Computed values

α-cristobalite SiO2(101) surface with 4.9 single silanol groups/nm², reaction O-W(NtBu)2(NMe2)* + H → O-W(NtBu)2* + HNMe2 (ligand's removal by a hydrogen atom; following O-H* + W(NtBu)2(NMe2)2 → O-W(NtBu)2(NMe2)* + HNMe2; the grafted W is bonded to one O of the surface), lateral cell size 1.63 nm²
functional: transition-state theory on rev-vdW-DF2//r²SCAN+rVV10
remark: not checked against measurements; the products lie above the transition state; the surface has already gained unpaired spins
log10 of the first-order rate constant in s⁻¹ for barrier crossing from the adsorbed state at 100 °C: 7.3
log10 of the first-order rate constant in s⁻¹ for barrier crossing from the adsorbed state at 200 °C: 8.5
log10 of the first-order rate constant in s⁻¹ for barrier crossing from the adsorbed state at 300 °C: 9.3
log10 of the first-order rate constant in s⁻¹ for barrier crossing from the adsorbed state at 400 °C: 9.9